O at the fcc Cu Σ5 (210)[001] symmetric tilt GB, substitutional at a Cu site 1.0 Å from the GB plane, one solute per 0.86 nm²
functional: DFT (r2SCAN)
remark: this method missed its lab check
segregation energy from an interstitial site in bulk Cu (negative if bound): -0.99 eV

interfacial H in the Cu(111)/SiO2(0001) coincidence interface (crystalline SiO2, α-quartz structure, O-terminated), one impurity atom per 0.66 nm², near-coincidence match of 4:1 surface cells, in-plane rotation 0°, misfit accommodated by straining SiO2 2.8% and 2.8%
functional: DFT (r2SCAN)
remark: not checked against measurements; an idealized interface, with no sites tried inside the SiO2
segregation energy from an interstitial site in bulk Cu (negative if bound) (most stable site): -1.19 eV

N at the Cu(111)/TiN(111) coincidence interface with Ti-terminated TiN, one impurity atom per 0.66 nm², near-coincidence match of 4:3 surface cells, in-plane rotation 30°, misfit accommodated by straining TiN -2.4% and -2.4%
functional: DFT (r2SCAN)
remark: not checked against measurements; an idealized interface, with no sites tried inside the TiN
segregation energy from an interstitial site in bulk Cu (negative if bound) (most stable site): -3.12 eV

interfacial N in the coincidence cell of Cu(111) on Ta-terminated trigonal Ta2N(0001), one impurity atom per 0.72 nm², near-coincidence match of 13:9 surface cells, in-plane rotation 13.9°, misfit accommodated by straining Ta2N -1.2% and -1.2%
functional: RPBE
remark: not checked against measurements; an idealized interface, with no sites tried inside the Ta2N
segregation energy from an interstitial site in bulk Cu (negative if bound) (most stable site): -2.47 eV

interfacial N in the Cu(111)/Ta-TaN(0001) coincidence interface (Ta-terminated TaN, WC structure type), one impurity atom per 0.66 nm², near-coincidence match of 4:3 surface cells, in-plane rotation 30°, misfit accommodated by straining TaN -0.6% and -0.6%
functional: DFT (PBEsol)
remark: not checked against measurements; an idealized interface, with no sites tried inside the TaN
segregation energy from an interstitial site in bulk Cu (negative if bound) (most stable site): -2.70 eV

carbon at the coincidence interface of copper (111) with silicon-terminated 3C-SiC(111), lowest-energy interstitial position, area per solute 0.72 nm², commensurate at 13:9 surface cells, twist angle of 13.9°, in-plane strains of -1.4% and -1.4% in SiC
functional: DFT (r2SCAN)
remark: not checked against measurements; an idealized interface, with no sites tried inside the SiC
segregation energy from an interstitial site in bulk Cu (negative if bound): -0.34 eV

N solute at the Cu(111)∥BLG coincidence-lattice interface, 0.66 nm² per solute atom, 12:13 coincidence of surface unit cells, 16.1° in-plane rotation, strain in graphene of -1.5% and -1.5%
functional: RPBE+D4
remark: not checked against measurements; an idealized interface, with no sites tried inside the graphene
segregation energy from an interstitial site in bulk Cu (negative if bound) (most stable site): -0.62 eV

B at the coincidence interface of Cu(111) with Ru(0001), one solute atom per 0.72 nm², matched at 13:12 surface cells, rotated by 16.1°, Ru strained by -2.7% and -2.7%
functional: RPBE
remark: not checked against measurements; an idealized interface, with no sites tried inside the Ru
segregation energy from an interstitial site in bulk Cu (negative if bound) (most stable site): -1.75 eV

B at the coincidence interface of Cu(111) with bcc Ta(110), one solute atom per 0.78 nm², matched at 14:10 surface cells, rotated by 10.2°, Ta strained by 3.1% and -2.7%
functional: DFT (r2SCAN)
remark: not checked against measurements; an idealized interface, with no sites tried inside the Ta
segregation energy from an interstitial site in bulk Cu (negative if bound) (most stable site): -1.88 eV

C at the coincidence boundary between Cu (111) and Ti (0001), 1 solute per 0.66 nm², 4:3 surface unit cell match, twist angle 30°, Ti strain -0.6% and -0.6%
functional: DFT (PBEsol)
remark: not checked against measurements; an idealized interface, with no sites tried inside the Ti; a lower, rearranged form isn't counted
segregation energy from an interstitial site in bulk Cu (negative if bound) (most stable site): -2.17 eV

C at the coincidence interface of Cu(111) with β-Si3N4(0001), one solute atom per 0.50 nm², matched at 9:1 surface cells, rotated by 0°, Si3N4 strained by -0.3% and -0.3%
functional: DFT (PBEsol)
remark: not checked against measurements; an idealized interface, with no sites tried inside the Si3N4
segregation energy from an interstitial site in bulk Cu (negative if bound) (most stable site): -0.99 eV

O at the coincidence interface of Cu(111) with Al-terminated wurtzite AlN(0001), substituting for Cu 0.5 Å from the interface plane, one solute atom per 0.72 nm², matched at 13:9 surface cells, rotated by 13.9°, AlN strained by -2.2% and -2.2%
functional: DFT (r2SCAN)
remark: not checked against measurements; an idealized interface, with no sites tried inside the AlN
segregation energy from an interstitial site in bulk Cu (negative if bound): -2.01 eV